DFT results

| Formula | Space group | Method | Heat of formation [eV atom⁻¹] |
|---|---|---|---|
| Sr$_4$Pt intermetallic | P2/m | DFT-r2SCAN | -0.46 |